Calculated properties

We ran RPBE//rev-vdW-DF2 on the reaction RuH2(PF3)4* + H* → RuH(PF3)4* + H2* on Ru(0001) (remark: this method puts whole depositions too far uphill; an adsorbed state has a lower form, perhaps behind a barrier; a bond is so stretched that an adsorbate may be little more than its pieces) and found that its reaction energy E_rxn, non-interacting separate adsorbates is -0.18 eV.

When a free-standing (011) slab of polar orthorhombic (Pca21) Hf₀.₅Zr₀.₅O₂ with 8 cation layers (polar c axis, layer-by-layer Hf/Zr ordering, 5 adsorbed H₂O per face per 37 Å² surface unit cell) is calculated with r²SCAN+rVV10 (remark: not checked against measurements), the effective coordination number CN_eff for cation plane 1, starting from the surface with positive polarization charge is 6.6, the effective coordination number CN_eff for cation plane 2, starting from the surface with positive polarization charge is 6.9, the effective coordination number CN_eff for cation plane 3, starting from the surface with positive polarization charge is 6.5, the effective coordination number CN_eff for cation plane 4, starting from the surface with positive polarization charge is 6.5, the effective coordination number CN_eff for cation plane 5, starting from the surface with positive polarization charge is 6.4 and the effective coordination number CN_eff for cation plane 6, starting from the surface with positive polarization charge is 6.6.